KNaPrNbO<sub>5</sub> (space group P4/nmm, tetragonal), v<sub>K</sub> / the study of a defect in HSE06 (on r2SCAN's structures) (remark: 4f levels left out) / HSE06 defect acceptor level above the VBM: 0.71 eV / HSE06 trap depth of the deepest defect level, relative to the nearest band edge: 0.71 eV
SnSiO<sub>3</sub> (space group P2/c, monoclinic), P<sub>Si</sub> / the study of a defect in HSE06 (with r2SCAN's lattice and size correction) / HSE06 defect acceptor level above the VBM: 2.90 eV / HSE06 trap depth of the deepest defect level, relative to the nearest band edge: 0.62 eV / HSE06 depth of the P donor level below the CBM: 0.62 eV
Cu3Ga3Te4Se2 (space group C2), Pd on Cu's site / the study of a defect in HSE06 (with r2SCAN+rVV10's lattice and size correction) / HSE06 defect acceptor level above the VBM: 0.57 eV / HSE06 trap depth of the deepest defect level, relative to the nearest band edge: 0.57 eV
Cd<sub>2</sub>Ge<sub>2</sub>As<sub>3</sub>P (space group C2, monoclinic), Ti<sub>Ge</sub> / the study of a defect in HSE06 (with r2SCAN+rVV10's lattice and size correction) / HSE06 defect acceptor level above the VBM: 0.76 eV / HSE06 trap depth of the deepest defect level, relative to the nearest band edge: 0.08 eV
wollastonite (calcium metasilicate) (space group P-1, triclinic), F<sub>O</sub> / the study of a defect in HSE06 (with r2SCAN's lattice and size correction) / HSE06 defect acceptor level above the VBM: 5.02 eV / HSE06 trap depth of the deepest defect level, relative to the nearest band edge: 1.66 eV / dopant donor level below the CBM (HSE06): 1.66 eV
ZnAlPSe (space group R3m), Li on Zn's site / the study of a defect in HSE06 (with r2SCAN's lattice and size correction) / HSE06 defect acceptor level above the VBM: 0.32 eV / HSE06 trap depth of the deepest defect level, relative to the nearest band edge: 0.32 eV
BeSiAsP (space group Cc, monoclinic), vanadium incorporated on the silicon sublattice / the study of a defect in HSE06 (with r2SCAN's lattice and size correction) / HSE06 defect acceptor level above the VBM: 0.47 eV / HSE06 trap depth of the deepest defect level, relative to the nearest band edge: 0.47 eV
CaTeO<sub>3</sub> (calcium tellurite) (space group Pca2<sub>1</sub>, orthorhombic), F<sub>O</sub> / the study of a defect in HSE06 (with r2SCAN+rVV10's lattice and size correction) / HSE06 defect acceptor level above the VBM: 2.94 eV / HSE06 trap depth of the deepest defect level, relative to the nearest band edge: 1.92 eV / dopant donor level below the CBM (HSE06): 1.92 eV
InSbSe<sub>3</sub> (space group Pnma, orthorhombic), Sn<sub>In</sub> / the study of a defect in HSE06 (with r2SCAN's lattice and size correction) / HSE06 defect acceptor level above the VBM: 1.38 eV / HSE06 trap depth of the deepest defect level, relative to the nearest band edge: 0.39 eV / HSE06 depth of the Sn donor level below the CBM: 0.39 eV
CaSi7N10 (space group Pc), P on Si's site / the study of a defect in HSE06 (with r2SCAN's lattice and size correction) / HSE06 defect acceptor level above the VBM: 3.70 eV / HSE06 trap depth of the deepest defect level, relative to the nearest band edge: 1.40 eV / dopant donor level below the CBM (HSE06): 1.40 eV
HgCdTeS (space group R3m, rhombohedral), v<sub>Cd</sub> / a hydrogen-like model (on r2SCAN+rVV10's band mass) (remark: a hydrogen-like estimate) / HSE06 defect acceptor level above the VBM: 0.05 eV
Ba<sub>2</sub>Ti<sub>3</sub>O<sub>8</sub> (space group C2/m, monoclinic), P<sub>Ti</sub> / the study of a defect in HSE06 (with r2SCAN's lattice and size correction) / HSE06 defect acceptor level above the VBM: 4.00 eV / HSE06 trap depth of the deepest defect level, relative to the nearest band edge: 0.79 eV / HSE06 depth of the P donor level below the CBM: 0.79 eV